First-principles data

Compound & Symmetry & Method & Result \\
\hline
K$_{4}$V$_{2}$O$_{5}$Se$_{2}$ & C2/m & DFT-r2SCAN & m$_{e}$* (⊥ bc) 1.4 m_e; electron m* (∥ b) 2.4 m_e; electron effective mass along the c axis 5.1 m_e \\
Cs$_{3}$Bi$_{2}$PuS$_{6}$ & C2/m & r2SCAN+rVV10 & electron mass 7° off the a-axis 5.5 m_e; electron m* (∥ b) 34 m_e; electron m* at 7° relative to the a–b plane normal 40 m_e \\
TaO(PO4) & P4/n & DFT-r2SCAN & in-plane electron effective mass m*$_{ab}$ 2.0 m_e; electron effective mass along the c axis 1.7 m_e \\
Ba2UNpO6 & P-1 & r2SCAN+U & electron effective mass at 3° from [1$\bar{1}$0] 1.6 m_e; electron effective mass at 8° from [110] 1.7 m_e; electron m* at 9° relative to the a–b plane normal 2.1 m_e \\
C12H16BrFN2Pd & P-1 & r2SCAN+rVV10 & electron m* (∥ b) 1.3 m_e; effective mass of conduction electrons along a direction inclined 8° to the reciprocal lattice vector a* 4.8 m_e \\
Sr$_{2}$CuF$_{6}$ & Pba2 & DFT-r2SCAN & effective mass of electrons along the crystallographic a axis 29 m_e; electron m* (∥ b) 36 m_e \\
ordered Ba$_{0.5}$Sr$_{0.5}$Sb & P$\bar{6}$2m & r2SCAN+rVV10 & in-plane electron effective mass m*$_{ab}$ 6.6 m_e; electron effective mass along the c axis 0.084 m_e \\
ordered HgSn$_{0.5}$Si$_{0.5}$P$_{2}$ & I$\bar{4}$ & DFT-r2SCAN & in-plane electron effective mass m*$_{ab}$ 0.080 m_e; electron effective mass along the c axis 0.083 m_e \\
C$_{16}$H$_{8}$N$_{2}$ & P$\bar{1}$ & r2SCAN+rVV10 & effective mass of conduction electrons along a direction inclined 31° to the reciprocal lattice vector a* 1.8 m_e; electron effective mass at 12° from [1$\bar{1}$1] 3.2 m_e; electron effective mass at 8° from [1$\bar{1}$$\bar{1}$] 7.7 m_e \\
C$_{17}$H$_{14}$CuN$_{3}$S & P$\bar{1}$ & r2SCAN+rVV10 & electron mass 18° off the a-axis 7.3 m_e; electron m* at 19° relative to the a–b plane normal 15 m_e; m$_{e}$* at 6° from the (010) plane normal 38 m_e \\
C$_{13}$H$_{21}$ClO$_{4}$ & P$\bar{1}$ & r2SCAN+rVV10 & electron effective mass at 9° from the b axis 4.9 m_e; electron mass 16° off the a-axis 16 m_e \\
K$_{2}$IrTe$_{3}$O$_{12}$ & C2/m & DFT-r2SCAN & effective mass of conduction electrons along a direction inclined 11° to the reciprocal lattice vector a* 12 m_e; electron m* (∥ b) 34 m_e \\
Rb2LiNpS4 & P2/m & r2SCAN+rVV10 & electron m* (∥ b) 4.2 m_e; electron effective mass along the c axis 17 m_e \\
Cs$_{3}$HgBr$_{5}$ & Pnma & r2SCAN+rVV10 & electron m* (∥ b) 0.50 m_e; effective mass of electrons along the crystallographic a axis 0.78 m_e; electron effective mass along the c axis 0.85 m_e \\
Li$_{3}$GaF$_{6}$ (lithium hexafluorogallate) & C2/c & DFT-r2SCAN & electron effective mass at 9° from [101] 0.77 m_e; effective electron mass m*$_{e}$ (⊥ to that direction) 0.73 m_e \\
Ba$_{2}$BiAlS$_{5}$ & Pnma & r2SCAN+rVV10 & electron m* (∥ b) 0.52 m_e; electron effective mass along the c axis 1.2 m_e; effective mass of electrons along the crystallographic a axis 1.9 m_e \\
Li2SrGeSe4 & I-42m & DFT-r2SCAN & in-plane electron effective mass m*$_{ab}$ 0.44 m_e; electron effective mass along the c axis 0.36 m_e \\
Na$_{2}$RuO$_{3}$ & C2/m & DFT-r2SCAN & electron mass 2° off the a-axis 9.7 m_e; electron m* (∥ b) 30 m_e; electron m* at 2° relative to the a–b plane normal 31 m_e \\
C15H15BrN2O3 & P-1 & r2SCAN+rVV10 & electron effective mass at 4° from the b axis 5.3 m_e; effective mass of conduction electrons along a direction inclined 3° to the reciprocal lattice vector a* 11 m_e; electron m* at 4° relative to the a–b plane normal 32 m_e \\
C$_{16}$H$_{16}$NO$_{2}$Ru & P$\bar{1}$ & r2SCAN+rVV10 & electron mass 3° off the a-axis 9.8 m_e \\
C9H7NO2 & P21 & r2SCAN+rVV10 & effective mass of electrons along the crystallographic a axis 2.0 m_e; electron m* (∥ b) 13 m_e \\
Ra2YWO6 & R-3m & r2SCAN+U & in-plane electron effective mass m*$_{ab}$ 1.2 m_e; electron effective mass along the c axis 1.0 m_e \\
NaLiPbF$_{6}$ & P$\bar{3}$1c & DFT-r2SCAN & in-plane electron effective mass m*$_{ab}$ 1.0 m_e; electron effective mass along the c axis 1.2 m_e \\
RbLi2VS4 & Ama2 & r2SCAN+rVV10 & electron effective mass along the c axis 1.8 m_e; effective mass of electrons along the crystallographic a axis 3.6 m_e; electron m* (∥ b) 7.3 m_e \\
MgMnB$_{2}$O$_{5}$ & P$\bar{1}$ & r2SCAN+U & effective mass of conduction electrons along a direction inclined 18° to the reciprocal lattice vector a* 0.40 m_e; electron effective mass at 12° from [1$\bar{1}$1] 0.55 m_e; electron effective mass at 12° from [011] 0.59 m_e \\
C$_{13}$H$_{10}$Cl$_{2}$N$_{2}$O & P$\bar{1}$ & r2SCAN+rVV10 & electron effective mass at 15° from [101] 5.1 m_e; electron effective mass at 20° from [1$\bar{1}$$\bar{1}$] 21 m_e; electron effective mass at 21° from the b axis 38 m_e \\
Rb$_{2}$CrI$_{2}$Cl$_{2}$ & Cmce & r2SCAN+U+rVV10 & electron effective mass along the c axis 2.2 m_e; effective mass of electrons along the crystallographic a axis 3.5 m_e; electron m* (∥ b) 4.0 m_e \\
TlDyP$_{2}$Se$_{6}$ & P2$_{1}$ & r2SCAN+rVV10 & electron mass 18° off the a-axis 0.99 m_e; electron m* (∥ b) 1.5 m_e; electron m* at 18° relative to the a–b plane normal 2.3 m_e \\
CsTlB$_{2}$Cl$_{8}$ & R$\bar{3}$ & r2SCAN+rVV10 & in-plane electron effective mass m*$_{ab}$ 0.89 m_e; electron effective mass along the c axis 2.5 m_e \\
Cs2RbPaSe4 & P2/m & r2SCAN+rVV10 & electron m* (∥ b) 2.7 m_e; m$_{e}$* along [101] 23 m_e \\
CrMoO3 & R-3 & r2SCAN+U & in-plane electron effective mass m*$_{ab}$ 5.1 m_e; electron effective mass along the c axis 3.1 m_e \\
Ba6As3P & P21/c & r2SCAN+rVV10 & electron m* (∥ b) 0.31 m_e; effective electron mass m*$_{e}$ (⊥ to that direction) 0.28 m_e \\